DFT results

4H-SiC (P63mc), Ga on Si's site next to interstitial F, 4H polytype, charge -1, spin 1/2, on the hexagonal site of Si, about C1 symmetry, nucleus: F with 2 Si at 1.79 to 1.97 Å and 1 Ga at 1.95 Å, part of the defect, 2.25 Å from the atom with the most spin by HSE06 (remark: this charge is never the stable one; in a test radical the isotropic part was over 25% off the all-electron value) => principal ¹⁹F hyperfine value (smallest in size) 84.4 MHz, principal ¹⁹F hyperfine value (middle in size) 84.9 MHz, principal ¹⁹F hyperfine value (largest in size) 410 MHz, core-polarization part of the isotropic ¹⁹F hyperfine coupling -72.9 MHz
ZrSiO4 (I41/amd), F on O's site next to P on Si's site, charge -1, spin 1/2, about C1 symmetry, nucleus: F with 2 Zr at 2.10 to 2.18 Å, 3 O at 2.32 to 2.40 Å and 1 P at 2.40 Å, part of the defect, 2.18 Å from the atom with the most spin by HSE06 (remark: this charge is never the stable one; in a test radical the isotropic part was over 25% off the all-electron value) => principal ¹⁹F hyperfine value (smallest in size) -20.2 MHz, principal ¹⁹F hyperfine value (middle in size) -25.3 MHz, principal ¹⁹F hyperfine value (largest in size) 86.9 MHz, core-polarization part of the isotropic ¹⁹F hyperfine coupling -15.4 MHz